{"formula": "Ag2Rh2CaSr3N2", "sg": "Fmmm", "xc": "r²SCAN+SOC", "heat of formation [eV atom⁻¹]": -0.55}
{"formula": "Cu3AsSe4(110) slab", "sg": "Pmn2_1", "case": "10.1 Å slab", "xc": "LDA", "remark": "doubtful: it includes the strain energy of another functional's geometry", "surface energy per unit area [J/m²]": 0.46}
{"formula": "InNi6Sb", "sg": "P-6m2", "case": "neutral antimony on the nickel site (site 1 of 2), 24-atom supercell", "xc": "r²SCAN", "average nearest-neighbor outward relaxation at the defect site [Å]": 0.077, "maximum host-atom displacement Δr_max [Å]": 0.264}
{"formula": "Ag4Ca3BaSe2Te2F4", "sg": "I4mm", "xc": "HSE12", "theoretical electronic band gap [eV]": 2.13}